{"formula": "Na4Zr2Si3O12", "sg": "R-3c", "lab value": "refractive index = 1.692 (at 589 nm, least principal value)", "xc": "HSE06 hybrid DFT", "electronic part of the relative permittivity (εel)": 2.82, "refractive index n": 1.68, "birefringence": 0.030, "below-gap reflectance": 0.064, "clamped-ion polarisability [Å³ per formula unit]": 24.3}
{"formula": "BiInWO6", "sg": "P-31c", "case": "mobile holes (h⁺)", "xc": "HSE06 with spin–orbit coupling", "highest power factor normalised by the relaxation time at 300 K with a Seebeck coefficient of magnitude no less than 100 microvolts per K [×10¹⁰ W/(m K² s)]": 2.9, "highest power factor normalised by the relaxation time at 600 K with a Seebeck coefficient of magnitude no less than 100 microvolts per K [×10¹⁰ W/(m K² s)]": 8.1, "highest power factor normalised by the relaxation time at 900 K with a Seebeck coefficient of magnitude no less than 100 microvolts per K [×10¹⁰ W/(m K² s)]": 20}
{"formula": "η-Nb3Cr3C", "xc": "r2SCAN meta-GGA", "rms atomic displacement of niobium per Cartesian direction at 0 K [angstrom]": 0.032, "rms atomic displacement of chromium per Cartesian direction at 0 K [angstrom]": 0.039, "rms atomic displacement of carbon per Cartesian direction at 0 K [angstrom]": 0.050}
{"formula": "NaC2O2", "sg": "P2_1/c", "xc": "r2SCAN meta-GGA", "square root of the a-axis mean-square displacement of O at 298 K [angstrom]": 0.140, "√⟨u_b²⟩ of O at 298 K [angstrom]": 0.135, "root mean square atomic displacement (O, ∥ c, 298 K) [angstrom]": 0.124}
{"formula": "Ga2TeSe2", "sg": "I41md", "case": "at 300 K", "xc": "r2SCAN+rVV10", "phonon thermal conductivity along the a axis [W/mK]": 3.1, "κL,b [W/mK]": 3.1, "c-axis phonon thermal conductivity kph [W/mK]": 3.0}
{"formula": "Sr2PtTeO6", "sg": "C2/m", "case": "mobile holes (h⁺)", "xc": "HSE06 with spin–orbit coupling", "thermopower at 600 K for a doping level of 1e+18 cm⁻³ [μV/K]": 761, "thermopower at 600 K for a doping level of 1e+19 cm⁻³ [μV/K]": 562, "thermopower at 600 K for a doping level of 1e+20 cm⁻³ [μV/K]": 364, "thermopower at 600 K for a doping level of 1e+21 cm⁻³ [μV/K]": 168}
{"formula": "Ni3Cu", "sg": "P4/mmm", "xc": "r2SCAN meta-GGA", "phonon cut-off frequency ν_max [1/cm]": 303, "arithmetic mean of the phonon frequencies [1/cm]": 205, "Debye temperature from the first moment of the phonon density of states [K]": 393, "largest phonon band gap [1/cm]": 0, "zero-point energy [meV per atom]": 38.1, "cv at 298 K [J/g·K]": 0.382}
{"formula": "BiIn2TaO8", "sg": "Cmmm", "case": "at 600 K", "xc": "r2SCAN meta-GGA", "frequency ω at which the normalized cumulative κL reaches 50% [1/cm]": 73, "frequency ω at which the normalized cumulative κL reaches 90% [1/cm]": 216}